First-principles data

We ran PET-MAD-S 1.6 (machine-learned potential) on Ru$_6$TiScB in F$\bar{4}$3m and found that its energy of formation is -0.28 eV/atom. When Ag$_2$K$_2$GeSe$_4$ (010) in Fddd (t$_{film}$ = 10.2 Å) is calculated with rSCAN, the electron affinity is 3.59 eV. When Mo$_2$TaB$_2$ in P4/mbm is calculated with r²SCAN, the lattice constant a is 6.098 Å, the lattice constant c is 3.177 Å, the density is 11.09 g/cm³, the mean distance to the nearest neighbour is 2.209 Å and the shortest distance between two atoms is 1.906 Å. We ran SevenNet-l3i5 (machine-learned potential) on GaTl$_2$LiF$_6$ in P$\bar{3}$m1 and found that its lowest optical phonon at the zone centre (negative if imaginary) is -31.57 cm⁻¹. When Ga$_2$Au$_2$MgSr in P$\bar{3}$m1 is calculated with HSE (remark: doubtful: it includes the strain energy of another functional's geometry), the energy of formation is -0.60 eV/atom. We ran r²SCAN on Sc$_3$Se$_2$S (001) in Immm (t$_{film}$ = 5.7 Å) and found that its surface energy is 0.79 J/m2. We ran mBEEF on InPdPtZr (110) in F$\bar{4}$3m (t$_{film}$ = 4.6 Å) (remark: doubtful: it includes the strain energy of another functional's geometry) and found that its surface energy is 1.25 J/m2. When Zn$_2$Cd$_3$MgTe$_2$S$_4$ in Cm is calculated with r²SCAN, the hole mass (harmonic mean over directions) is 0.416 m_e and the energy of mixing from MgCd3Zn2S6 and MgCd3Zn2Te6 in the Cm structure is 30.03 meV/atom. When Mn on the Ca site ($\mathrm{Mn_{Ca}}$) in SnCa$_2$O$_4$ in Pbam (1 out of 8) is calculated with mTASK, the net spin moment of the cell is 5 μB and the largest spin moment on one atom is 4.687 μB. We ran LDA on NiCo$_2$Te$_6$ in P$\bar{3}$1m and found that its energy of formation is -0.28 eV/atom. When Eu on the Ca site ($\mathrm{Eu_{Ca}}$) (next to 5 Ca, 8 Mg and 1 Sc) in ScMg$_4$Ca$_3$ in P4/mmm (1 out of 12) is calculated with r²SCAN, the density of states within about 0.4 eV of the Fermi level is 0.911 states/eV per atom, the spin polarisation near the Fermi level is 12.06 %, the net spin moment of the cell is 6.848 μB and the largest spin moment on one atom is 6.615 μB. When Sn$_2$VNbS$_6$Se$_2$ in Cm is calculated with r²SCAN, the largest spin moment on one atom is 1.649 μB and the energy of mixing from VSnS3Se and NbSnS3Se in the Ima2 structure is -24.28 meV/atom. When the (0001) surface of Pd3Au3Ag in P63/m (11.7 Å film) is calculated with r²SCAN, the mean distance to the nearest neighbour is 2.795 Å, the distance between the film's outermost nuclei is 9.460 Å and the shortest distance between two atoms is 2.775 Å. When Cd$_2$BaCs$_2$O$_4$ (010) in C2/m (t$_{film}$ = 7.9 Å) is calculated with r²SCAN+rVV10, the electron affinity is 1.62 eV. We ran BLYP on Rh$_5$Y$_4$Sr (110) in P4/mmm (t$_{film}$ = 9.6 Å) and found that its work function is 2.42 eV. We ran LDA on YSeF (11$\bar{2}$0) in P6$_3$/mmc (t$_{film}$ = 9.9 Å) (remark: doubtful: it includes the strain energy of another functional's geometry) and found that its surface energy is 1.03 J/m2.